Simulation summary

- oxygen vacancy (V_O) in low-density amorphous InGaZnO4 (ρ = 5.53 g/cm³), structure 7, 168 atoms per cell, EF = EC, μ = ½E(O2): HISS (remark: a learned potential made the glass; not checked against measurements) formation energy at the most stable site (charge +2) 3.41 eV